DFT results

According to r²SCAN, TiTa5Mn6 [Cmmm] has an interband ε2 at 3 eV of 30 and an interband ε2 at 5 eV of 17.
At the r²SCAN level, CaCu5-type YbNi₅ shows an interband ε2 at 0.5 eV of 80, an interband ε2 at 0.75 eV of 55, an interband ε2 at 1 eV of 40, an interband ε2 at 1.25 eV of 30, an interband ε2 at 1.5 eV of 26 and an interband ε2 at 2 eV of 20.